DFT results

Task: estimate the v2-sregTM result for VMnIrRh (Pmmm) ((001) in-plane biaxial strain of +4.5%) (remark: doubtful).
Answer: computed energy gap 0.00 eV